MACE-MPA-0 (machine-learned potential) gives ZrTiPd (P4/nmm) a volume of 18.2 Å³ per atom.

PBEsol predicts that LaPdGaAl2 (Imm2) has an energy of formation of -0.71 eV per atom.